Computed values

Pb2BiNbO6 [Amm2] was studied in r2SCAN, where its cell volume per atom equals 17 Å³/atom.
half-Heusler NiZnSb was studied in rev-vdW-DF2, where its density of states within about 0.2 eV of the Fermi energy equals 0.367 states/eV per atom and its mean Fermi velocity ⟨v$_{F}$⟩ equals 8.650 10⁵ m/s.